Computed values

Within HSEsol, HfSn3Si2Ge2O16 (Pmm2) (remark: doubtful: it includes the strain energy of another functional's geometry) is found to have an energy of mixing from Sn2SiGeO8 and Hf2SiGeO8 in the Immm structure of 5.560 meV/atom.